Calculated properties

- (11-20) face of 4H-SiC, initially bare, after adsorbing 3.7 HBr per square nanometre, lateral cell area of 1.07 nm²: rev-vdW-DF2//r2SCAN+rVV10 (remark: r2SCAN+rVV10 missed its lab check on level shifts) change in vacuum level on surface modification, aligned to the potential in the slab interior 0.22 eV
- β-Si3N4(10-10) with 4.5 NH2 and 4.5 NH per nm², after replacing 1.5 NH2 per nm² by Cl, 1.32 nm² cell: RPBE//r2SCAN+rVV10 change in vacuum level on surface modification, aligned to the potential in the slab interior 0.59 eV
- restructured low-cristobalite SiO2(101) carrying NH2, after uptake of 4.9 HCl nm⁻², lateral cell area of 1.63 nm²: rev-vdW-DF2//r2SCAN+rVV10 (remark: the surface is metastable, as it has a lower form) change in vacuum level on surface modification, aligned to the potential in the slab interior 2.23 eV
- initially bare Ge(100), with buckled dimers (p(2×2)), after adsorbing 12.5 S per nm², 1.28 nm² cell: rev-vdW-DF2//r2SCAN+rVV10 (remark: a rebuilt layer, which a real surface needn't reach; r2SCAN+rVV10 missed its lab check on level shifts) change in vacuum level on surface modification, aligned to the potential in the slab interior 1.11 eV
- bare tetragonal SrTiO3(001), TiO2-ended, after 7.4 O per nm² were each replaced by 2 F, lateral cell area of 1.21 nm²: HSE06//r2SCAN+rVV10 (remark: a rebuilt layer, which a real surface needn't reach; the slab may be too thin) change in vacuum level on surface modification, aligned to the potential in the slab interior 0.08 eV